Calculated properties

r2SCAN+rVV10 run on cubic BaFeO3, chromium substitutional on iron, 1 in 7 (remark: doubtful: it includes the strain energy of another functional's geometry) finished: ΔE_sub = -2.29 eV
SOGGA11 run on Ba3SrCu2As2O2 [Pm] (remark: doubtful) finished: electron band mass = 0.91 m₀
DFT (PBEsol) run on ZrNi2Si, (10-10) film, about 10 Å thick (on the ordered crystal's own axes), with Pt for the outermost Ni finished: calculated energy gap = 0.00 eV
DFT (PBEsol) run on Ag2S3Si [Cmc21] finished: vt (polycrystal) = 1.957 km s⁻¹, Debye temperature from elastic wave velocities = 240.0 K
HSE06 hybrid DFT run on Rb2LiVS4 [Fddd], (010) surface, 13.0 Å film finished: ionization potential = 5.63 eV
HISS+SOC run on ThNiAl [P-62m] finished: density of electronic states g(E) within roughly 0.2 eV on either side of the Fermi level = 0.324 states/eV per atom
AM05 run on In4AlN3P2 [R3m], C substituting for N (next to 4 In), 16.7% C finished: density of electronic states g(E) within roughly 0.4 eV on either side of the Fermi level = 0.146 states/eV per atom
rVV10 run on Ni4PdW [F-43m], neutral antisite nickel on the palladium sublattice, 24-atom cell finished: density of electronic states g(E) within roughly 0.4 eV on either side of the Fermi level = 0.927 states/eV per atom
DFT (PBEsol) run on Se2Si [I-42d] finished: VRH shear modulus G = 15.38 GPa, Young's modulus E in the Hill approximation = 37.79 GPa, Poisson's ratio from the Hill-averaged bulk and shear moduli = 0.228, polycrystalline longitudinal sound velocity = 3.282 km s⁻¹, vt (polycrystal) = 1.947 km s⁻¹, Debye temperature from elastic wave velocities = 218.5 K
HSE06 hybrid DFT run on Pt2ScZn [I4/mmm], neutral antisite scandium on the platinum sublattice, 32-atom cell finished: density of electronic states g(E) within roughly 0.4 eV on either side of the Fermi level = 0.289 states/eV per atom
DFT (PBEsol) run on MgPt2Al [I4/mmm], (100) surface, 6.1 Å film finished: surface energy σ = 1.65 J/m²
HSE06 hybrid DFT run on Sb3Y5 [P63/mcm] finished: density of electronic states g(E) within roughly 0.4 eV on either side of the Fermi level = 0.619 states/eV per atom
r2SCAN meta-GGA run on K2SnSe3 [P-1], neutral Se interstitial, 36-atom cell finished: calculated largest eigenvalue gap in the neighborhood of the Fermi level = 1.754 eV, calculated energy separation between the highest filled and lowest empty states = 1.754 eV
r2SCAN meta-GGA run on BiPd4Se [C2/m], platinum substitutional on palladium (next to 1 Bi, 7 Pd and 3 Se), 1 in 16 finished: density of electronic states g(E) within roughly 0.4 eV on either side of the Fermi level = 0.476 states/eV per atom
optPBE-vdW run on IrPZr2 [P-1] finished: density of electronic states g(E) within roughly 0.4 eV on either side of the Fermi level = 0.698 states/eV per atom
r2SCAN meta-GGA run on Ge2HfTa2Ti [I4mm], (100)-oriented surface, 3.8 Å film finished: average distance from each atom to its closest neighbor = 2.632 Å, film thickness (nucleus to nucleus) = 2.082 Å, shortest interatomic distance = 2.504 Å